compound; system; method; remark; result
net deposition reaction RuO₄ (g) + 8⁄3 NH₃ (g) -> Ru (s) + 4⁄3 N₂ (g) + 4 H₂O (g); -; ωB97M(2) with measured sublimation enthalpies; the same calculation in ωB97M-V missed its lab check; reaction enthalpy at 298 K -5.94 eV
the gas-phase reaction WCl5 + SiH3NHSiH3 → W(N(SiH3)2)Cl4 + HCl; "second reactant: a molecular model of an imide bridge; surface modeled: silicon nitride"; transition-state theory with Eckart tunneling on PW6B95-D3(BJ)//ωB97X-D3(BJ) (ωB97X-V for some structures); "not checked against measurements; strong spin-orbit coupling is left out"; "log10 of the rate constant in cm³ molecule⁻¹ s⁻¹ (100 °C, high-pressure limit) -19.2; log10 of the rate constant in cm³ molecule⁻¹ s⁻¹ (200 °C, high-pressure limit) -18.4; log10 of the rate constant in cm³ molecule⁻¹ s⁻¹ (300 °C, high-pressure limit) -17.9; log10 of the rate constant in cm³ molecule⁻¹ s⁻¹ (400 °C, high-pressure limit) -17.4"